## A15 Ta3Au [No. 223], +2.4% uniaxial strain along [110]
TPSS results
D(E) averaged from about 0.2 eV below to about 0.2 eV above EF: 1.449 states/eV per atom

## trigonal Ge3S2Te4 [No. 156], -0.5% biaxial strain in the (0001) plane
DFT-LDA results
D(E) averaged from about 0.2 eV below to about 0.2 eV above EF: 0.694 states/eV per atom

## orthorhombic Mg3ZnO4 [No. 47], +2% biaxial strain in the (100) plane
HSE06@PBE results
computed smallest direct gap: 5.053 eV

## monoclinic Mg2Cd3ZnO6 [No. 10], -1% uniaxial strain along [010]
DFT (PBEsol) results
remark: doubtful: the gap is so narrow that the bands may be inverted
effective mass of electrons: 0.18 mₑ

## orthorhombic LiAgCuTaTe4 [No. 16]
DD-PBE0 results
computed band gap: 1.82 eV

## monoclinic Zr2SnSSe5 [No. 8], +1.6% biaxial strain in the (001) plane, other dimensions held
PET-MAD-S 1.6+D3(BJ) (machine-learned potential) results
E_strained − E_unstrained: 3.676 meV atom⁻¹
direction-averaged in-plane stress σip (positive for tension): 1.508 GPa

## Mn2Fe3Pt2Ni [Pmm2]
SevenNet-0 (machine-learned potential) results
remark: not the ground state; doubtful: it relaxed to a cell whose proportions differ from the given one's by over 8%
mean atomic volume: 12.5 Å3/atom

## AgInSe2 [P3m1]
PET-OMAD-S (machine-learned potential) results
frequency of the lowest Γ-point optical mode (negative values denote imaginary frequencies): 24.12 cm^-1

## tetragonal GaIn2AlN4 [No. 123], on the lattice of ScIn2AlN4
DFT (PBEsol) results
D(E) averaged from about 0.2 eV below to about 0.2 eV above EF: 0.132 states/eV per atom

## tetragonal TiMn2In [No. 123]
PBEsol+DMFT results
long-time d-shell moment in the paramagnet (maximum over sites): 1.824 μB
maximum instantaneous local moment of a d shell: 2.588 μB
quasi-particle mass in units of the bare band mass: 3.854

## tetragonal Pt8Ge [No. 139]
AM05 results
remark: doubtful: it includes the strain energy of another functional's geometry
formation enthalpy: -0.11 eV per atom

## rhombohedral BaLi4Sb2 [No. 166]
PET-MAD-S 1.6 (machine-learned potential) results
c44: 16.96 GPa
Voigt-Reuss-Hill Poisson ratio ν_VRH: 0.187
longitudinal wave velocity of the polycrystalline aggregate: 3.897 km/s
isotropic aggregate VS: 2.419 km/s
Debye temperature derived from elastic moduli: 272.3 K